Calculated properties

4H-silicon carbide [P6_3mc], complex formed by Be at the Si position and Sc at the Si position, 4H polytype, charge 0, spin 1/2, on the quasi-cubic site of Si and the quasi-cubic site of Si, about C1 symmetry, nucleus: C with 1 C at 1.50 Å, 2 Si at 1.90 to 1.91 Å and 1 Be at 1.91 Å, with the most spin
functional: r2SCAN on HSE06 geometries
remark: in a test radical the isotropic part was over 25% off the all-electron value
isotropic HFCC for ¹³C: 30.7 MHz
¹³C anisotropic hyperfine parameter b (A∥ = a + 2b): 24.0 MHz

cubic diamond (carbon), substitutional Pd atom, charge -1, spin 3/2, about Td symmetry, nucleus: C with 4 C at 1.52 to 1.54 Å, 5.06 Å from the atom with the most spin, mean of 12 alike
functional: DD-PBE0 on HSE06 geometries
isotropic HFCC for ¹³C: 1.83 MHz
¹³C anisotropic hyperfine parameter b (A∥ = a + 2b): 0.37 MHz
local spin population from Voronoi analysis: 0.006 electrons